DFT results

WC predicts that PtAu(112̄0) surface [P6̄m2, #187] (7.0 Å film) (remark: doubtful) has a near-Fermi-level density of states (DOS, window half-width ≈ 0.2 eV) of 0.750 states/eV per atom.